DFT results

Calculations on ScAl4Sb5 (scandium aluminum antimonide) (I-4) with GW (G0W0 from r²SCAN) yield a calculated energy gap of 2.0 eV.

With HSE06, we obtain for BaMnSO (P21/m) (+2% biaxial strain in the (010) plane) a calculated energy gap of 3.2 eV.